First-principles data

| compound | symmetry | system | theory | remark | result |
|---|---|---|---|---|---|
| O3 adsorbed on a bare amorphous InGaZnO4 slab | - | coverage 0.86 per nm², intact | HSE06-D3//r²SCAN+rVV10 | not checked against measurements; the gap nearly closes, so it's sensitive to the cell and method; one small patch, and a learned potential made the glass | adsorption energy (negative if bound) -0.23 eV |
| elementary step CH3CHCH2* + * → CH3CHCH* + H* on tetragonal WSi2(112) with Si termination | - | - | harmonic transition-state theory on RPBE//rev-vdW-DF2 | - | log10 of the forward rate constant in s⁻¹ (200 °C) 0.6; log10 of the forward rate constant in s⁻¹ (300 °C) 2.8; log10 of the forward rate constant in s⁻¹ (400 °C) 4.3; log10 of the backward rate constant in s⁻¹ (300 °C, per site at unit coverages) -2.0; log10 of the reaction probability per collision from the gas (300 °C) -10.7 |
| cubic Dy2O3 | - | Ge on Dy's site, on the 8a site with 6 O neighbours at a mean 2.28 Å | r²SCAN | - | Bader charge of the Ge atom (defect charge +1) 2.43 e; Bader charge of the Ge atom (defect charge -1) 1.29 e |
| bare Mo(110) | - | reaction MoO2Br2 → MoO2Br* + Br* at a full inhibitor layer of acetylacetone (enol) (bound by Hacac → C5H7O2* + ½ H2; 3.3 per nm²), 1.54 nm² cell | r²SCAN+rVV10 | not checked against measurements; from a constrained structure, not a true saddle; the inhibitors move aside, over an unknown barrier; the top may be a constrained point on the way into the layer | transition-state energy (relative to the separated reactants) 1.00 eV |
| α-quartz SiO2 | - | vanadium replacing silicon, charge 0, spin 1/2, about C2 symmetry, nucleus: O with 1 Si at 1.61 Å and 1 V at 1.77 Å, 1.77 Å from the atom with the most spin, mean of 2 alike | HSE | - | net p spin on the atom (in its PAW sphere) 0.006 electrons |
| adsorbate-free Ru (0001) facet | - | surface Ru atom (bonded to 9 Ru, and to C of the adsorbate; 0.1 Å above the adsorbate-free surface's top heavy atom) beside reacted CoCp(CO)2 (split into C6H5CoO (on Ru) and CO (on Ru)), coverage 0.99 per nm² | PBEsol ΔSCF on r²SCAN+rVV10 geometries | its lab check passed, but had no case like this; other products may be lower | core-level Ru 3d5/2 binding energy (from the Fermi level, calibrated to one measured line) 279.91 eV; core-level Ru 3d5/2 binding-energy shift (relative to the substrate's own line) -0.09 eV |
| missing O atom with N added, near the boundary of amorphous Al2O3 on amorphous InGa3Zn2O8 | - | 0.3 Å into the amorphous InGa3Zn2O8 from interface 1 | HSE | one site in one model | net spin moment (charge state -1) 0.00 μB; length of the N atom's shortest bond, to Ga (charge state -1) 1.87 Å; intrinsic atomic orbital (IAO) charge of the N atom (charge state -1) -1.22 e |
| ZrAl3 | I4/mmm | (101) slab, outer planes as cut: Al/Zr/Al/Zr at depths of 0.0/0.5/1.0/1.4 Å, axes: 4.0 × 4.0 × 17.3 Å | r²SCAN+rVV10//rev-vdW-DF2 | not checked against measurements | surface energy (at mid-range chemical potentials) 2.19 J/m2 |
| F occupying the oxygen site in amorphous 3:1:2 In-Ga-Zn oxide | - | at an O site originally bonded to Ga at 1.90 Å, In at 2.04 Å, In at 2.20 Å, Fermi level at the conduction band minimum, against ½F2 and ½O2 | r²SCAN | a learned potential made the glass; not checked against measurements; one site in one model | formation energy (charge +1) -1.62 eV |
| TiI4* + AlI3* -> AlI4* + TiI3* on γ-TiAl(110) with Al termination | - | - | harmonic transition-state theory on rev-vdW-DF2 | this method missed its lab check on barriers; close to its periodic image, so may depend on the cell's size; only an estimate, as no saddle converged; a reactant or product has no intact minimum | log10 of the backward rate constant in s⁻¹ (300 °C, per site at unit coverages) 5.1 |
| gaseous GaCl(OiPr) | - | name: chloro(isopropoxo)gallium | CCSD(T)//ωB97X-D3(BJ) | not checked against measurements | vertical ionization energy 8.46 eV; vertical electron affinity 1.99 eV; adiabatic electron affinity 2.76 eV; anion vertical detachment energy 3.42 eV |
| gas-phase reaction Pb(NMe2)2 → PbH(NMe2) + MeN=CH2 | - | - | transition-state theory on CCSD(T)//PBE0-D3(BJ) | not checked against measurements | log10 of the high-pressure rate constant in s⁻¹ (200 °C) -0.8; log10 of the high-pressure rate constant in s⁻¹ (300 °C) 1.7; log10 of the high-pressure rate constant in s⁻¹ (400 °C) 3.5 |
| fluorite CaF2 | - | tin replacing calcium (Sn_Ca), in the growth that favours it most, with chemical potentials relative to the elements of 0 eV for Sn and -5.46 eV for Ca | r²SCAN with HSE06 band edges | not checked against measurements | formation energy with Fermi level at valence band top (charge +2) -7.96 eV; formation energy with Fermi level at valence band top (charge +1) -3.48 eV; formation energy with Fermi level at valence band top (charge 0) 0.62 eV; formation energy with Fermi level at valence band top (charge -1) 9.08 eV; formation energy with Fermi level at valence band top (charge -2) 17.15 eV; formation energy with Fermi level in mid gap 0.62 eV |
| a-Al2O3 slab with 7.2 surface OH per nm² | - | reaction O-H* + WCl5 → O-WCl4* + HCl, 1.11 nm² cell | optB88-vdW//r²SCAN+rVV10 | not checked against measurements; one patch of a glass that a learned potential made; the slab has a lower form | reaction energy (from the separated reactants to the adsorbed products) -2.14 eV; reaction energy (from the separated reactants to the separated products) -1.64 eV; desorption energy of the gaseous product 0.50 eV |
| c-Si | - | selenium at a substitutional site complexed with an interstitial oxygen atom (Se_Si–O_i), charge 0, atom: Si with 1 O at 1.61 Å, 2 Si at 2.32 Å and 1 Se at 2.43 Å, 1.6 Å from the defect | r²SCAN ΔSCF | such values missed their lab check; one k-point can split like atoms by about 0.3 eV; the frozen core may make Si's shifts 10 to 20% too large | core-level Si 2p binding-energy shift (relative to the perfect crystal) 1.10 eV; initial-state part of the Si 2p shift (relative to the perfect crystal) 1.14 eV; final-state (screening) part of the Si 2p shift (relative to the perfect crystal) -0.04 eV |
| the gas-phase dissociative ionization e⁻ + RuCpMe(CO) → RuCp(CO) + CH3⁺ + 2 e⁻ | - | - | B2GP-PLYP-D3(BJ)//ωB97X-D3(BJ) | not checked against measurements | thermochemical threshold energy at 0 K 12.38 eV |
| fourth transition state in the aqueous cleavage of the Si-N bond of SiF3-NHSiH3 (a cluster model of silicon nitride) by F⁻ with NH4⁺ | - | 3 further explicit waters, etchant at 1 mol/L, its parts already together, associative path; at this point: 2 H transfers | B3LYP-D4/C-PCM | - | Si-N distance (bond to the leaving group) 1.983 Å; magnitude of the imaginary frequency 988 cm-1 |
| free-standing monolayer 1T-HfS2 | - | - | rev-vdW-DF2 | such values missed their lab check | valence band maximum relative to the vacuum level -6.52 eV |
| free-standing (001) slab of polar orthorhombic (Pca21) HfO2 with 6 cation layers | - | polar axis c, 1×2 cell, with 2 × (OH⁻ added on the positive face and H⁺ added on the negative face), doped with 2 Sc for Hf and 1 O vacancy per 52 Å² cell, dopants in the outermost cation layer at the polarization's negative face | r²SCAN on r²SCAN+rVV10 geometries | not checked against measurements | solution energy (taking up bixbyite Sc2O3 and giving off monoclinic HfO2) -0.284 eV per Sc |
| amorphous In-Ga-Zn oxide (In:Ga:Zn = 1:3:2) | - | O atom (bonded to 2 Ga and 1 Zn; 3.05 Å from the defect) at interstitial H (charge -1; as H on metal; nearest metals In at 1.8 Å, Ga at 2.7 Å, Ga at 2.7 Å, Zn at 2.8 Å and Zn at 2.9 Å) | r²SCAN | such values missed their lab check; a learned potential made the glass; usually not the lowest form at this charge | quadrupole coupling C_Q of ¹⁷O 4.32 MHz; field-gradient asymmetry η 0.08 |
| transformation of SiF3(OSiH3) + H2SO4 into SiF3(OS(O)2(OH)) + SiH3(OH) with H2O as the solvent | - | undissociated molecules at 1 mol/L in pure water, no explicit solvent | ωB97M-V/SMD//B3LYP-D4 | checked against only a few measurements | Gibbs energy of reaction at 25 °C 51.1 kJ/mol; electronic energy of reaction 49.7 kJ/mol |
| gas-phase Si2H6 activation by Rh(CH2CHCH2)(CO)2 through oxidative addition to yield Rh(CH2CHCH2)(SiH3)2(CO)2 | - | - | transition-state theory with Eckart tunneling on PBE0-D3(BJ)//ωB97X-D3(BJ) | the same calculation in ωB97M-V missed its lab check on rates; may be far slower at low pressure | log10 of the rate constant in cm³ molecule⁻¹ s⁻¹ (100 °C, high-pressure limit) -19.0; log10 of the rate constant in cm³ molecule⁻¹ s⁻¹ (200 °C, high-pressure limit) -18.1; log10 of the rate constant in cm³ molecule⁻¹ s⁻¹ (300 °C, high-pressure limit) -17.5; log10 of the rate constant in cm³ molecule⁻¹ s⁻¹ (400 °C, high-pressure limit) -17.1 |
| dangling bond on a Ga atom back-bonded to two As and one O, near the interface between Al2O3 and GaAs(001) terminated by Ga | - | 0.8 Å into the GaAs from interface 1, the upper cation-terminated (001) face of GaAs against Al2O3, total charge 0, reaction: Ga• + HF → Ga-F + H | HSE | one path at one site in one model; the released atom ends up bonded, not free; an end point may not be fully relaxed; not checked against measurements | energy of the initial state relative to the neutral dangling bond alone and HF in the gas 0.15 eV; energy of the transition state relative to the neutral dangling bond alone and HF in the gas 0.20 eV; energy of the final state relative to the neutral dangling bond alone and HF in the gas -0.80 eV; reaction energy from separated reactants to separated products 0.19 eV |
| Au_5 on TiN(111) whose next N layer is fully replaced by NH | - | unreacted with the surface | r²SCAN+rVV10 | this method missed its lab check; a larger cell may hold a lower, longer shape; an idealized termination | energy of the heaped or upright form less the flat-lying form 0.81 eV |
| gas-phase reaction In(OEt)3 + H2S → In(OEt)2(SH) + EtOH | - | - | ωB97M-V//PBE0-D3(BJ) | not checked against measurements | reaction enthalpy at 298 K -61.1 kJ/mol; Gibbs energy of reaction at 298 K and 1 bar -68 kJ/mol; Gibbs energy of reaction at 500 K and 1 bar -74 kJ/mol; Gibbs energy of reaction at 700 K and 1 bar -80 kJ/mol |
| single gas-phase pair of neutral K and La atoms | - | lowest electronic state found, relative to the separate atoms | scalar-relativistic ωB97M-V | not checked against measurements | interaction energy (0.6 Å apart) 1021.7 eV; interaction energy (0.7 Å apart) 612.7 eV; interaction energy (0.8 Å apart) 393.6 eV; interaction energy (0.9 Å apart) 265.0 eV; interaction energy (1 Å apart) 182.2 eV; interaction energy (1.1 Å apart) 124.4 eV |
| a free-standing (100) film of 6 cation layers cut from monoclinic (P21/c) HfO2 | - | with 2 × (O replaced by NH) on each face per 27 Å² cell | one-shot HSE06 on r²SCAN+rVV10 orbitals and geometries | not checked against measurements | surface energy (mean of both faces, relative to the crystal and free NH3 and H2O at 0 K) 2.72 J/m2; energy relative to the bulk monoclinic (P21/c) phase and free NH3 and H2O at 0 K 770.4 meV per cation; energy change from the bare film (per O replaced by NH, taking up NH3 and giving off H2O, negative if favorable) 0.761 eV |
| a-Si3N4 slab terminated by NH2 (4.3 nm⁻²) and NH (4.3 nm⁻²) | - | reaction [C2H2N3]* + MoCl5 → Cl* + [C2H2N3]MoCl4 at a full inhibitor layer of 1,2,4-triazole (bound by triazole + NH2* → C2H2N3* + NH3; 3.4 per nm²), less one molecule per cell,, 1.16 nm² cell, gas at 10 Pa | transition-state theory on rev-vdW-DF2//r²SCAN+rVV10 | not checked against measurements; its edge-sharing tetrahedra may be unusually reactive; one patch of a glass that a learned potential made; the slab has a lower form; with estimated vibrations | log10 of the net rate per site in s⁻¹, ignoring competing reactions (250 °C) -6.0; log10 of the net rate per site in s⁻¹, ignoring competing reactions (400 °C) -4.7; log10 of the net rate per site in s⁻¹, ignoring competing reactions (550 °C) -4.0 |
| an isolated pair of neutral Cl and Cs atoms | - | lowest electronic state found, relative to the separate atoms | scalar-relativistic CCSD(T) | not checked against measurements | interaction energy (1.5 Å apart) 27.77 eV; interaction energy (1.6 Å apart) 19.08 eV; interaction energy (1.8 Å apart) 8.170 eV; interaction energy (2 Å apart) 2.051 eV; interaction energy (2.2 Å apart) -1.329 eV; interaction energy (2.4 Å apart) -3.105 eV |
| decomposition of chemisorbed or physisorbed CH2CHNH to surface-bound CH2CHN and H on Al/Ni-terminated NiAl(110) | - | - | optB88-vdW//rev-vdW-DF2 | not checked against measurements | reaction energy (each species adsorbed separately) -0.14 eV |
| aqueous [TaO(C3H2O4)(OH)2(H2O)]⁻ | - | distorted octahedral, singlet, ligand bound by 2 carboxyl O; ligand, in any protonation state: malonate | ωB97M-V/SMD//B3LYP-D4 with no outer waters | - | HOMO energy -10.079 eV; LUMO energy (may be a diffuse state) 0.752 eV; continuum solvation energy -327.6 kJ/mol; dipole moment (about the center of mass) 9.69 D |
| InP (space group F-43m) doped with 3.1×10²⁰ cm⁻³ Be occupying 1.56% of the In sublattice | - | periodic array of neutral dopants, at the undoped r2SCAN+rVV10 lattice, no spin-orbit coupling | r²SCAN | not checked against measurements | shift of the valence band edge on doping (aligned at the host's cores) 0.020 eV; spectral weight kept by the valence band edge 99 %; share of the valence band edge on Be 0.2 %; shift of the conduction band edge on doping (aligned at the host's cores) 0.025 eV; spectral weight kept by the conduction band edge 100 %; share of the conduction band edge on Be 0.3 % |